HSE06 run on BN [F-43m], Mn on B's site, charge 0, spin 2, about D2d symmetry, nucleus: N with 3 B at 1.50 to 1.54 Å and 1 Mn at 1.81 Å, 1.81 Å from the atom with the most spin, mean of 4 alike (remark: the ground state is unsure) finished: ¹⁴N principal hyperfine coupling constant (smallest in magnitude) = -0.70 MHz, intermediate-magnitude principal value of the ¹⁴N hyperfine tensor = 1.02 MHz, principal ¹⁴N hyperfine coupling constant of largest magnitude = -1.93 MHz, core spin-polarisation contribution to the ¹⁴N Fermi contact term = -0.40 MHz
HSE06 run on w-AlN, Hf_Al–Li_Al center, charge 0, spin 1/2, about C1 symmetry, nucleus: N with 3 Al at 1.89 to 1.91 Å and 1 Li at 2.26 Å, with the most spin finished: ¹⁴N principal hyperfine coupling constant (smallest in magnitude) = -14.6 MHz, intermediate-magnitude principal value of the ¹⁴N hyperfine tensor = -14.7 MHz, principal ¹⁴N hyperfine coupling constant of largest magnitude = 93.6 MHz, core spin-polarisation contribution to the ¹⁴N Fermi contact term = -35.5 MHz
HSE06 run on wurtzite GaN, Rh_Ga defect, charge +1, spin 1/2, about C1 symmetry, nucleus: N with 3 Ga at 1.94 to 1.98 Å and 1 Rh at 2.00 Å, 2.0 Å from the atom with the most spin finished: ¹⁴N principal hyperfine coupling constant (smallest in magnitude) = 13.9 MHz, intermediate-magnitude principal value of the ¹⁴N hyperfine tensor = 15.3 MHz, principal ¹⁴N hyperfine coupling constant of largest magnitude = 41.4 MHz, core spin-polarisation contribution to the ¹⁴N Fermi contact term = -8.08 MHz